1. L12 ZrRh3: B3LYP enthalpy of formation -0.91 eV/atom
2. alpha-hafnium: BEEF-vdW bulk modulus B0 112 GPa; vs observed: bulk modulus 110 GPa (hexagonal)